{"compound": "Na2 S4 Sn1 Zn1", "space_group": "I4̄2m, no. 121", "method": "HSE06 hybrid DFT", "density ρ [g/cm³]": 2.973, "⟨dNN⟩ [angstrom]": 2.470, "lattice parameter a [angstrom]": 5.502, "c [angstrom]": 13.22, "average nearest-neighbor distance around Na (CN = 4) [angstrom]": 2.726}
{"compound": "Ag2 Hg1 S4 Si1", "space_group": "I4̄2m, no. 121", "method": "r2SCAN meta-GGA", "density ρ [g/cm³]": 5.306, "⟨dNN⟩ [angstrom]": 2.296, "lattice parameter a [angstrom]": 5.572, "c [angstrom]": 11.54, "mean bond length between the Hg site and its 4 nearest neighbours [angstrom]": 2.597}
{"compound": "Mg1 Pb2 Sn2 Te5", "space_group": "R3m, no. 160", "method": "r2SCAN meta-GGA", "density ρ [g/cm³]": 6.771, "⟨dNN⟩ [angstrom]": 3.145, "lattice parameter a [angstrom]": 4.494, "c [angstrom]": 55.28, "mean bond length between the Mg site and its 2 nearest neighbours [angstrom]": 3.008}
{"compound": "TiIr4Al3", "space_group": "I4/mmm", "method": "DFT (PBEsol)", "density ρ [g/cm³]": 13.54, "⟨dNN⟩ [angstrom]": 2.608, "lattice parameter a [angstrom]": 4.120, "c [angstrom]": 12.96, "mean bond length between the Ir site and its 12 nearest neighbours [angstrom]": 2.719}
{"compound": "In1 Pd1", "space_group": "R3̄m, no. 166", "method": "r2SCAN meta-GGA", "density ρ [g/cm³]": 10.53, "⟨dNN⟩ [angstrom]": 2.826, "average nearest-neighbor distance around Pd (CN = 8) [angstrom]": 2.830}
{"compound": "Al3 Ga1 N5 Sc1", "space_group": "Imm2, no. 44", "method": "r2SCAN meta-GGA", "density ρ [g/cm³]": 3.883, "⟨dNN⟩ [angstrom]": 1.927, "lattice parameter a [angstrom]": 3.174, "lattice parameter b [angstrom]": 3.175, "c [angstrom]": 22.55, "mean bond length between the Sc site and its 4 nearest neighbours [angstrom]": 2.067}
{"compound": "B1 N1", "space_group": "F4̄3m, no. 216", "system": "-2.4% uniaxial strain along [001]", "expt.": "unstrained B1 N1 (cubic (c-B1 N1), F-43m): density 3.49 g/cm³", "method": "r2SCAN meta-GGA", "density ρ [g/cm³]": 3.547, "⟨dNN⟩ [angstrom]": 1.557, "shortest B–X distance (X in the first shell) [angstrom]": 1.557, "longest B bond length in the first coordination shell [angstrom]": 1.557, "avg. transverse strain εT [%]": 0.463}
{"compound": "In1 Lu1 N4 Sc2", "space_group": "P4/mmm, no. 123", "method": "r2SCAN meta-GGA", "density ρ [g/cm³]": 7.341, "⟨dNN⟩ [angstrom]": 2.309, "lattice parameter a [angstrom]": 4.620, "c [angstrom]": 4.618, "mean bond length between the Lu site and its 6 nearest neighbours [angstrom]": 2.310}